MACE-MPA-0 (machine-learned potential) gives PdPtNi<sub>2</sub>Si<sub>4</sub> in P1, No. 1 (ordered, space group P1, 67% unlike pairs) a G<sub>Hill</sub> of 69.99 GPa, an E<sub>VRH</sub> of 184.1 GPa, a maximum zone-centre vibrational frequency of the computational cell of 372.1 cm-1, an E − E(Pm ordering) of -1.936 meV/atom, an isotropic Poisson ratio (VRH) of 0.315 and an isotropic aggregate V<sub>P</sub> of 5.645 km/s.
PET-OMat-S (machine-learned potential) gives InV<sub>4</sub>Cu<sub>3</sub>O<sub>12</sub> in Im-3, No. 204 a G<sub>Hill</sub> of 61.55 GPa, an E<sub>VRH</sub> of 167.6 GPa, a c<sub>11</sub> of 303.9 GPa, a c<sub>12</sub> of 151.2 GPa, a c<sub>44</sub> of 53.29 GPa and an isotropic Poisson ratio (VRH) of 0.362.
SevenNet-0 (machine-learned potential) gives RbHgCO<sub>3</sub>F in P-6m2, No. 187 a G<sub>Hill</sub> of 14.73 GPa, an E<sub>VRH</sub> of 40.19 GPa, a c<sub>11</sub> of 74.53 GPa, a c<sub>12</sub> of 44.96 GPa, a c<sub>13</sub> of 35.48 GPa and a c<sub>33</sub> of 66.08 GPa.
MACE-MPA-0 (machine-learned potential) gives Sr<sub>3</sub>BiO<sub>6</sub> in R-3, No. 148 a G<sub>Hill</sub> of 34.64 GPa, an E<sub>VRH</sub> of 88.93 GPa, a c<sub>11</sub> of 135.8 GPa, a c<sub>12</sub> of 55.93 GPa, a c<sub>13</sub> of 36.57 GPa and a c<sub>33</sub> of 99.18 GPa.
GGA-PBEsol gives BiCsSe2 in R-3m a G<sub>Hill</sub> of 19.15 GPa, an E<sub>VRH</sub> of 48.56 GPa, a c<sub>11</sub> of 59.99 GPa, a c<sub>12</sub> of 16.59 GPa and a c<sub>13</sub> of 24.59 GPa.
MACE-MPA-0 (machine-learned potential) gives V<sub>2</sub>MoAl in P4<sub>2</sub>/mmc, No. 131 a G<sub>Hill</sub> of 67.84 GPa, an E<sub>VRH</sub> of 178.0 GPa, a c<sub>11</sub> of 279.7 GPa, a c<sub>12</sub> of 97.91 GPa, a c<sub>13</sub> of 95.41 GPa and a c<sub>33</sub> of 283.3 GPa.
GGA-PBEsol gives CaPdPO<sub>6</sub> in P312, No. 149 a G<sub>Hill</sub> of 62.21 GPa, an E<sub>VRH</sub> of 160.3 GPa, a c<sub>11</sub> of 288.4 GPa, a c<sub>12</sub> of 126.5 GPa, a c<sub>13</sub> of 69.97 GPa and a c<sub>33</sub> of 135.7 GPa.
PET-MAD-S 1.6 (machine-learned potential) predicts that C15 HfW<sub>2</sub> in Fd-3m, No. 227 has a G<sub>Hill</sub> of 99.46 GPa, an E<sub>VRH</sub> of 249.9 GPa, a c<sub>11</sub> of 275.4 GPa, a c<sub>12</sub> of 118.8 GPa, a c<sub>44</sub> of 116.7 GPa and an isotropic Poisson ratio (VRH) of 0.256.